Simulation summary

* Hf-site-substituted SrHfO3 in the perovskite structure (6 Sn per 8 f.u.), one special quasirandom structure, stress-free: DFT-PBEsol (remark: not checked against measurements) total energy minus the combined energy of 0.25 SrHfO3 and 0.75 SrSnO3, each in the perovskite structure -25.9 meV per formula unit